Formula & Case & Functional & Remark & Result \\
\hline
OH-terminated amorphous HfO$_{2}$ (6.7 OH nm⁻²) & inhibitor layer of hexamethyldisilazane (bound by SiMe3(NHSiMe3) + H* → SiC3H9* + SiC3H11N), simulation cell cross-section 1.19 nm² & ωB97M-V//r2SCAN+rVV10 & r2SCAN+rVV10 missed its lab check on layers' densities and losses; one patch of a glass that a learned potential made; this layer may not form & full-layer coverage, until sites run out or further molecules gain over 0.5 eV less than the first 3.3 molecules per nm² \\
gaseous Fe(C2H4)(CO)3 & name: tricarbonyl(ethylene)iron & ωB97M-V without VV10//ωB97X-D3(BJ) & not checked against measurements; a ground state's spin is unsure & static electronic polarizability (α$_{xx}$ + α$_{yy}$ + α$_{zz}$)/3 16.0 Å^3 \\
fluorine substituting for oxygen in amorphous InGaZnO$_{4}$ with a low density of 5.24 g/cm³ & site-averaged, E$_{F}$ at the CBM, relative to ½F$_{2}$ and ½O$_{2}$ & r²SCAN & a learned potential made the glass; not checked against measurements; some of its traps are shallow in r2SCAN, and may ionise in a larger cell & formation energy in charge state -1 0.41 eV \\
bcc Mo(211) with one adsorbed Ru atom per cell & 146 Å² surface cell & LAK + Boltzmann transport & the same calculation in r2SCAN missed its lab check & diffuse scattering fraction 1 - p (0 for specular scattering) 0.566; current-direction-averaged slope of film resistivity versus inverse thickness per surface, thick-film limit 6.72 μΩ cm nm; (ρ$_{film}$ − ρ$_{0}$)·t/2 for a thick film with two identical surfaces, j ∥ [1$\bar{1}$$\bar{1}$] 6.17 μΩ cm nm; (ρ$_{film}$ − ρ$_{0}$)·t/2 for a thick film with two identical surfaces, j ∥ [01$\bar{1}$] 7.26 μΩ cm nm; per-defect diffuse scattering cross section 29.5 Å²; rise in ρd above the clean-surface value, normalised to one defect per nm² 3.50 μΩ cm nm \\
S substituting for Mo at the tetragonal MoSi$_{2}$(110)/Ti-terminated TiN(111) coincidence interface & most energetically favourable site, 1 impurity atom per 0.71 nm², cell matching 4:9, misorientation 0.1°, strain on TiN 0.9%/0.6% & r²SCAN & an idealized interface, with no sites tried inside the TiN & shortest S-Si distance from the solute 2.23 Å; shortest S-Mo distance from the solute 2.58 Å; shortest S-Ti distance from the solute 2.65 Å; net Bader charge of the S solute -1.43 e; m$_{Hirshfeld}$ of the S solute 0.00 μB; Voronoi volume of the S solute 14.9 Å^3 \\
V_O with added N near the a-HfO$_{2}$/a-InGa$_{3}$Zn$_{2}$O$_{8}$ interface & d$_{int}$ = 2.0 Å (in a-HfO$_{2}$, from interface #1) & HISS & one site in one model; includes a wider rearrangement of the stack; a lower structure may be missing; not checked against measurements & ΔE of the passivation reaction with N$_{2}$ molecules as reference, E$_{F}$ = midgap of a-InGa$_{3}$Zn$_{2}$O$_{8}$ (ΔE < 0 exothermic) -0.02 eV; reaction energy of passivation by NH$_{3}$ with release of 3/2 H$_{2}$, Fermi level at midgap of amorphous InGa$_{3}$Zn$_{2}$O$_{8}$ (negative = exothermic) 1.20 eV \\
Al3Sc & A step (close-packed, with a square microfacet) on the (111) surface, L12 structure, unreconstructed, one layer high, from the vicinal (112) surface with terraces 6.7 Å wide, lowest-energy edge termination in PBEsol at midway chemical potentials, whose least coordinated atom is Sc with 7 neighbours, with 0.33 more Sc atoms per period than the crystal and its terraces would have & r2SCAN+rVV10 on rescaled PBEsol geometries & such dipoles came out smaller than the few measured ones & dipole moment per step-edge period μ$_{step}$ (positive for a work function decrease) 0.534 D \\
amorphous In-Ga-Zn-O (In:Ga:Zn = 4:1:1) & In atom (bonded to 6 O; to 5 O without the defect; 2.73 Å from the defect) at an O vacancy holding two H (charge +2; as one H on metal and a hydroxyl; the missing O was bonded to 4 In; nearest metals In at 2.1 Å, In at 2.2 Å, In at 2.3 Å, In at 2.7 Å and In at 3.6 Å) & r²SCAN & not checked against measurements; a learned potential made the glass; includes a lasting rearrangement of the glass; without the cell's charged background, about 0.2 eV higher per unit of positive charge; with the core hole its sign may differ & In 1s binding energy shift without final-state effects, relative to the In average in the defect-free film 0.21 eV; initial-state ΔBE(In 1s) vs. the same atom without the defect 0.24 eV \\